Simulation summary

CaSnTe₂ (space group P4/mmm)
functional: SOGGA11
wavenumber of the lowest-lying optical phonon at the Brillouin zone centre (negative if imaginary): 34.25 cm-1

Rb₃VO₄ (space group P4̄3m)
functional: GGA-PBEsol
remark: doubtful
reciprocal of the direction-averaged inverse hole effective mass: 2.294 m_e

K₂H₂SSe (space group Pm)
functional: r2SCAN meta-GGA
electron effective mass: 0.40 m_e

SrAg₂PbS₄ (space group I4̄2m)
functional: WC
wavenumber of the lowest-lying optical phonon at the Brillouin zone centre (negative if imaginary): 46.73 cm-1

RbK3Tl2I6 (space group C2)
functional: r2SCAN meta-GGA
average distance from K to its 6 nearest neighbors: 3.550 Å
average distance from Rb to its 6 nearest neighbors: 3.638 Å

MgZr2Au (space group P4mm)
functional: PET-MAD-S 1.6 (machine-learned potential)
wavenumber of the lowest-lying optical phonon at the Brillouin zone centre (negative if imaginary): 84.78 cm-1

CsLiTe (space group P6̄m2)
functional: GGA-PBEsol
static ε_r: 8.0

NaGe₂H₃O₅ (space group P1)
functional: GGA-PBEsol
volume: 13.5 Å³/atom

Au₂In₂BiSb (space group R3m)
functional: GGA-PBEsol
volume: 25.2 Å³/atom

Rh₂ZnGe (space group P4/mmm)
functional: MACE-MPA-0 (machine-learned potential)
volume: 13.9 Å³/atom

Zn₅S₄Te (space group R3m), P = 3 GPa
functional: GW (G0W0@r²SCAN)
calculated minimum vertical band gap: 1.502 eV

Mo₃Rh₂Cu₃ (space group P4̄m2)
functional: GGA-PBEsol
elastic stiffness constant C33: 324.7 GPa
elastic stiffness constant C44: 104.7 GPa
ν (Hill average): 0.357
polycrystalline longitudinal sound velocity: 5.670 km s⁻¹
transverse sound velocity v_t of the polycrystalline aggregate: 2.674 km s⁻¹
Θ_D (elastic): 376.4 K

AuCd-type MoPt
functional: HSE06 hybrid DFT
electronic density of states near the Fermi level (within about 0.2 eV): 0.396 states/eV per atom
average band velocity magnitude at E_F: 6.431 10⁵ m/s

In₄AlGaN₆ (space group Pm), +2% strain along the [100] axis, no transverse cell relaxation
functional: PET-OMat-S (machine-learned potential)
remark: without LO-TO splitting
maximum zone-center phonon frequency (no LO-TO splitting): 633 cm-1

HfMo2O8 (space group P-3m1)
functional: DD-RSH-CAM
calculated bandgap energy: 6.56 eV

Ac₃LuO₆ (space group Cm)
functional: optB88-vdW
calculated bandgap energy: 3.54 eV

V₃Mo₃Sb₂ (space group R32)
functional: HISS
volume: 15.1 Å³/atom

CsRbGeBrCl3 (space group Imm2)
functional: GGA-PBEsol
E_form: -1.52 eV atom⁻¹

Y₂WMo (space group P4mm)
functional: GGA-PBEsol
Θ_D (elastic): 263.1 K

FeAu₂Cu (space group P4/mmm)
functional: EAM (force field)
remark: without LO-TO splitting
maximum zone-center phonon frequency (no LO-TO splitting): 202 cm-1

O3-type NaFeO₂
functional: r²SCAN+SOC
remark: not the ground state
largest on-site spin moment: 4.122 μ_B
maximum absolute site-resolved orbital moment m_orb: 0.014 μ_B
measured: NaFeO2 (β, Pna21): ordered moment = 4.2 μB (for Fe, 290 K)

Cu₆As₂O₆SeS (space group R3)
functional: r2SCAN meta-GGA
E_form: -0.37 eV atom⁻¹

AgCN (space group P6mm)
functional: sX-LDA
calculated minimum vertical band gap: 4.239 eV
reciprocal of the direction-averaged inverse hole effective mass: 1.178 m_e
elastic stiffness constant C11: 20.66 GPa
elastic stiffness constant C12: 11.69 GPa
elastic stiffness constant C13: 1.67 GPa
elastic stiffness constant C33: 465.6 GPa

Sn3Ge2Si (space group P3m1)
functional: r2SCAN meta-GGA
wavenumber of the lowest-lying optical phonon at the Brillouin zone centre (negative if imaginary): 44.43 cm-1
lattice thermal conductivity (κ_xx + κ_yy + κ_zz)/3 at room temperature: 37.09 W/m-K
κ_lat ⊥ c at room temperature: 37.99 W/m-K
lattice contribution to the c-axis thermal conductivity at room temperature: 35.30 W/m-K
orientation-averaged phonon thermal conductivity at room temperature for isotopically pure material: 40.88 W/m-K